Within DFT-r2SCAN, copper (Cu) (Fm$\bar{3}$m) (under uniaxial tension along [110], all other stress components relaxed) is found to have a length of the most stretched Cu–Cu bond at 8.8% tensile strain of 2.748 Å and a length of the most stretched Cu–Cu bond at 10% tensile strain of 2.779 Å.